First-principles data

We ran ωB97M-V//ωB97X-D3(BJ) on the gas-phase protolysis AlH(CH3)2 + H2 → AlH2(CH3) + CH4 (remark: this method missed its lab check on activation energies) and found that its activation enthalpy at 298 K relative to the separated reactants on the singlet surface is 111.3 kJ mol⁻¹.